DFT results

| Crystal | System | Method | Remark | E_form,min + E_mig (long-range), charge +2 [eV] |
|---|---|---|---|---|
| V_O in low-density a-InGaZnO4 (5.53 g/cm³) | model 7 (168 atoms/cell), Fermi level at E_C, reservoir ½O2 | HSE06 (relaxed in HSE06) | a learned potential made the glass; not checked against measurements | 4.08 |